In3P2As (space group I-4m2)
functional: PBE+D3(BJ)
remark: doubtful: it includes the strain energy of another functional's geometry
energy of formation: -0.2 eV per atom